First-principles data

We ran DFT-PBE on the (100) facet of PdTiSi2 in Pmn21 (3.9 Å film) and found that its density of states within about 0.2 eV of the Fermi level is 0.609 states/eV per atom.
When a slab model of the (0001) surface of SnMn3 (about 8 Å thick, with Ni for the outermost Mn) is calculated with vdW-DF-C09, the density of states within about 0.2 eV of the Fermi level is 0.882 states/eV per atom, the spin polarisation near the Fermi level is -12.32 % and the largest spin moment on one atom is 2.591 μB.
When the (110) facet of ZnCuO2 in Pmma (6.0 Å film) is calculated with r2SCAN+D3(BJ)-ATM, the density of states within about 0.2 eV of the Fermi level is 0.442 states/eV per atom.
We ran DFT-PBEsol on the (001) facet of W2Ta in Fmmm (6.7 Å film) and found that its density of states within about 0.2 eV of the Fermi level is 0.923 states/eV per atom.
We ran DFT (LDA) on the (110) facet of B1 InSe (6.3 Å film) (remark: doubtful) and found that its density of states within about 0.2 eV of the Fermi level is 0.407 states/eV per atom.
We ran DFT (LDA) on the (010) facet of TiWO4 in Cmmm (10.4 Å film) and found that its density of states within about 0.2 eV of the Fermi level is 0.713 states/eV per atom.
We ran DFT-PBE on a slab model of the (100) surface of AgAu5 (about 14 Å thick ({111} on the underlying cubic axes), with Pd for the outermost Au) (remark: doubtful) and found that its density of states within about 0.2 eV of the Fermi level is 0.555 states/eV per atom.
We ran DFT-PBE on the (111) surface of L12 TiPt3 in Pm-3m (9.0 Å film) and found that its density of states within about 0.2 eV of the Fermi level is 0.494 states/eV per atom.
When the (010) facet of CoFe2 in Fmmm (9.9 Å film) is calculated with AM05, the density of states within about 0.2 eV of the Fermi level is 0.871 states/eV per atom, the spin polarisation near the Fermi level is -46.44 % and the largest spin moment on one atom is 2.711 μB.
When a slab model of the (100) surface of SnSb (about 15 Å thick, with Si for the outermost Sn) is calculated with DFT-PBEsol, the density of states within about 0.2 eV of the Fermi level is 0.492 states/eV per atom.
We ran DFT-r2SCAN on ScZn2Te3H in P-6m2 and found that its density of states within about 0.2 eV of the Fermi level is 0.106 states/eV per atom.
We ran DFT-PBE on the (010) facet of lautite (CuAsS) in Pnma (3.8 Å film) and found that its density of states within about 0.2 eV of the Fermi level is 0.177 states/eV per atom.
We ran DFT-r2SCAN on AlTi in C2/m and found that its density of states within about 0.2 eV of the Fermi level is 0.622 states/eV per atom and its mean Fermi velocity is 3.444 10⁵ m/s.
When the (100) facet of NiFeB2 in Pmn21 (7.7 Å film) is calculated with DFT-PBE (remark: doubtful), the density of states within about 0.2 eV of the Fermi level is 0.559 states/eV per atom.
When the (010) facet of NiPtGe2 in P21/m (3.6 Å film) is calculated with DFT-PBE, the density of states within about 0.2 eV of the Fermi level is 0.496 states/eV per atom.
We ran BLYP on the (001) facet of orthorhombic NiGe (8.6 Å film) and found that its density of states within about 0.2 eV of the Fermi level is 0.503 states/eV per atom.